Computed values

According to DFT (r2SCAN), ZrTiSi2 [Pmn21] has a G of 101 GPa and a modulus of elasticity in tension of 248 GPa.
At the hybrid DFT (HSE06) level, K2GeSe3 [P-1] shows a calculated min. direct gap of 2.79 eV and a calculated energy gap including spin-orbit interaction of 2.67 eV.
At the DFT (r2SCAN) level, Al4 O15 Sr6 Y2 [No. 13] shows a heat of formation of -3.35 eV/atom.
At the r2SCAN+U level, F6 In1 Mo1 [No. 148] shows a calculated min. direct gap of 3.40 eV.
At the DFT (r2SCAN) level, Co3 N1 W3 [No. 227] shows a largest atomic magnetic moment of 1.81 μB, a magnetic polarization J of 0.76 T, a magnitude of the spin polarisation P at the Fermi energy of 9 % and an E(lowest non-FM order) − E(FM) of 67 meV per magnetic atom.
According to derived from r2SCAN and from the RPA on formation and cohesion (on r2SCAN's orbitals), Hf1 Si1 V1 [No. 129] has a RPA–DFT formation energy discrepancy of 0.084 eV/atom.
At the hybrid DFT (HSE06) level, Ca1 Gd2 O4 [No. 227] shows a calculated min. direct gap of 5.49 eV and a calculated energy gap including spin-orbit interaction of 5.33 eV.
According to AFQMC on cohesion (with the RPA's size correction), Be2PN3 [Cmc21] has a cohesive energy from auxiliary-field quantum Monte Carlo of 5.37 eV/atom and a ratio of the correlation contribution to the total cohesive energy of 37 %.